First-principles data

formula & space group & case & functional & remark & result & experiment \\
\hline
ScBiO3 & P63/mmc & at 9 GPa & r²SCAN & - & calculated minimum vertical band gap 1.910 eV & - \\
Hf2ZrC3 & I4/mmm, No. 139 & - & PBEsol & - & mass density 10.80 g/cm³; average nearest-neighbor distance ⟨dNN⟩ 2.304 angstrom; unit-cell edge length a 3.274 angstrom; cell parameter along the c axis 13.89 angstrom; mean bond length between the Zr site and its 6 nearest neighbours 2.319 angstrom & - \\
BVSi2 & R3m, No. 160 & external pressure of 2 GPa & PBEsol & - & cell volume per atom 12.1 Å³ per atom & - \\
SiGe & Pm, No. 6 & -1.6% [010] uniaxial strain & HSE06@PBE & - & calculated minimum vertical band gap 0.864 eV & - \\
TaNbW2O8 & Pm, No. 6 & - & LDA & - & near-Fermi-level density of states (DOS, window half-width ≈ 0.4 eV) 0.397 states/eV per atom & - \\
CsCl-type MgAg & - & -0.75% equibiaxial strain in (111) & EAM (force field) & without LO-TO splitting & top zone-centre optical mode 246 cm-1 & - \\
PbCdSSe & R3m, No. 160 & +2% [0001] uniaxial strain & revTPSS & - & cell volume per atom 24.6 Å³ per atom & - \\
BN & - & sheet & PBEsol & - & valence band maximum below the vacuum level 5.90 eV & - \\
In & Fm-3m & - & SCAN & - & near-Fermi-level density of states (DOS, window half-width ≈ 0.2 eV) 0.409 states/eV per atom; avg. Fermi velocity vF 15.59 10⁵ m/s & - \\
La2RuTiO6 & R-3, No. 148 & - & MS2 & - & calculated band gap Eg 1.37 eV & - \\
Sn2GeSi3N8 & Pm, No. 6 & - & PET-OMat-S (machine-learned potential) & - & softest optical mode frequency at q = 0 (negative if unstable) 81.92 cm-1 & - \\
Zn2Cd4SeTe5 & Pmm2, No. 25 & +2.4% equibiaxial strain in (010) & PBE0@PBE & - & calculated band gap Eg 1.84 eV & - \\
PbGe5C6 & P3m1, No. 156 & - & GFN1-xTB (tight binding) & - & softest optical mode frequency at q = 0 (negative if unstable) 51.55 cm-1 & - \\
fcc Co & - & - & AM05 & - & net spin moment 1.63 μ_B/atom & saturation moment per atom 1.75 μB (fcc, 0 K) \\
In2GaN3 & P3m1, No. 156 & [1-100]–[0001] shear strain: +4.5% & PBE0@PBE & - & calculated band gap Eg 1.67 eV & - \\
PX-phase PbTiO3 & - & +2% equibiaxial strain in (110) & r²SCAN & - & CBM effective mass 1.04 m₀ & - \\